Calculated properties

Calculations on GaAlO3 [R-3] (uniaxial strain ε = -2% along [11-20]) with DFT-PBE yield a mean lateral strain ε_lat of 0.579 %.
Calculations on rhenium nitride tetrachloride [I4] (uniaxial strain ε = +0.8% along [001]) with r2SCAN+rVV10 yield a mean lateral strain ε_lat of -0.220 %.
With DFT (LDA), we obtain for TiVO4 [I-4m2] (Pmn2₁ symmetry before optimization) a net spin moment of 0.14 μ_B/atom.
Calculations on ordered CuAl0.5Ga0.5O2 [P312] with DFT-PBEsol yield a formation enthalpy of -1.75 eV atom⁻¹.
Calculations on WVC2 [Pmm2] with MACE-MPA-0 (machine-learned potential) (remark: without LO-TO splitting) yield a top zone-centre optical mode of 606 cm⁻¹.
With DFT-PBEsol, we obtain for Au3Ag2Sn [C2/m] a crystal density of 14.30 g/cm^3, an average distance from each atom to its closest neighbor of 2.832 Å, an a of 8.928 Å, a lattice parameter b of 4.893 Å, a unit cell dimension c of 5.703 Å and a β angle of the conventional unit cell of 120.4 deg.
With DFT-r2SCAN, we obtain for GaAl2As3 [P3m1] ((0001) plane strained biaxially by +2.4%, remaining dimensions unchanged) a strain energy per atom of 14.66 meV per atom and a mean in-plane stress σ_∥ (positive = tensile) of 4.085 GPa.
Calculations on half-Heusler TiNiGe with GW (G₀W₀@PBEsol) yield a calculated minimum direct energy gap of 2.004 eV.
With AM05, we obtain for KTiSe2 [R3m] ((0001) plane strained biaxially by -4.5%, remaining dimensions unchanged) a DOS within ~0.2 eV of E_F of 0.591 states/eV per atom, a Fermi-surface average of v_F of 3.228 10⁵ m/s and a maximum site-projected spin moment of 0.000 μB.
Calculations on AuCu7O4 [P2/m] with DFT-PBEsol yield a crystal density of 7.412 g/cm^3, an average distance from each atom to its closest neighbor of 1.850 Å, an a of 4.283 Å, a lattice parameter b of 5.922 Å, a unit cell dimension c of 6.240 Å and a β angle of the conventional unit cell of 92.65 deg.
With PET-OMat-S (machine-learned potential), we obtain for Hf3TiNb2N6 [C2/m] (+1.5% uniaxial strain along [001]) a strain energy per atom of 2.281 meV per atom and a uniaxial stress (tension positive) of 4.246 GPa.
With DFT-PBE, we obtain for Al4N3F3 [C2] ((001) in-plane biaxial strain of +1%) a longest center-to-vertex distance in the Al coordination polyhedron of 2.183 Å and an out-of-plane strain normal to (001) of -0.540 %.
Calculations on Au2In3Sb [R3m] with DFT-PBE yield a DOS within ~0.2 eV of E_F of 0.362 states/eV per atom.
With DFT-PBEsol, we obtain for Y2Re2AlSb [Amm2] (constrained to the Y2Mn2AlSb lattice) a DOS within ~0.2 eV of E_F of 0.616 states/eV per atom.
Calculations on AuCuSn2 [R3] with DFT-PBEsol yield a DOS within ~0.4 eV of E_F of 0.372 states/eV per atom.
With DFT-PBE, we obtain for Zr4CdGeC2 [P-6m2] a mean atomic volume of 17.5 Å^3/atom.